First-principles data

| Crystal | Symmetry | System | Theory | Remark | Result |
|---|---|---|---|---|---|
| CoFe | Pm-3m | - | MACE-MPA-0 (machine-learned potential) | doubtful: the cells may differ in a second way, such as a distortion that only some of them made, so their differences needn't come from the stated change | energy relative to the R-3m ordering -117.3 meV/atom |
| ordered Mg0.25Cd0.25Zn0.5O | Pm | +2.4% uniaxial deformation along [010] | HSE06@PBE | - | computed Eg^dir 2.322 eV |
| AlGaP2 | P3m1 | - | PBEsol | - | low-frequency dielectric constant 11.6 |
| 1T-SnSe2 | - | - | LDA | - | arithmetic mean of the Voigt and Reuss shear moduli 21.16 GPa; E_Hill 54.70 GPa; elastic stiffness c11 108.4 GPa; elastic stiffness c12 34.06 GPa; elastic stiffness c13 29.74 GPa; elastic stiffness c33 40.88 GPa |
| ordered NbW0.5Mo0.5Se4 | Pmm2 | (010) in-plane biaxial strain of -1% | rev-vdW-DF2 | - | density of states within about 0.4 eV of the Fermi energy 0.564 states/eV per atom; total energy per atom referenced to zero strain 2.778 meV/atom; mean biaxial stress (tension positive) -2.109 GPa |
| ordered Sn0.25Ge0.75S0.5Se0.5 | Pm | -2.4% uniaxial deformation along [010] | PBEsol | doubtful | CBM effective mass 0.39 mₑ |
| TiNbVN3 | P-6m2 | ordered, space group P-6m2, 0% unlike pairs | MS2 | doubtful: it includes the strain energy of another functional's geometry | energy relative to the P3m1 ordering 5.058 meV/atom |
| MgZn2O3 | Cm | (001) in-plane biaxial strain of +2% | PET-OMat-S (machine-learned potential) | - | volume 12.6 Å3/atom |